First-principles data

compound & system & theory & remark & average magnitude of the ⁷¹Ga quadrupole coupling constant C_Q over all Ga atoms [MHz] & site-averaged magnitude of the ⁷¹Ga NMR quadrupolar coupling C_Q (37 sites with 4 O in the first coordination shell) [MHz] & site-averaged magnitude of the ⁷¹Ga NMR quadrupolar coupling C_Q (11 sites with 5 O in the first coordination shell) [MHz] \\
\hline
amorphous Ga-Zn mixed oxide with a molar Ga-to-Zn ratio of 2:1 & 48 Ga atoms, melt-quench model no. 3, without defects & LAK on r2SCAN geometries & such values missed their lab check; a learned potential made the glass & 15.0 & 15.0 & 15.2 \\